Computed values

At the rev-vdW-DF2 level, Li2HfF6 [P-31m] shows a computed bandgap of 7.80 eV. At the BLYP level, BaAgPSe4 [I-4] (on the lattice of BaAgPS4) shows a conduction-band effective mass of 2.40 m0. At the DFT (PBEsol) level, hexagonal YGaGe [P63/mmc] shows a volume per atom of 19.9 A^3/atom. According to HSE06 hybrid DFT, rhombohedral NdMgPO [R-3m] has a computed bandgap of 2.57 eV.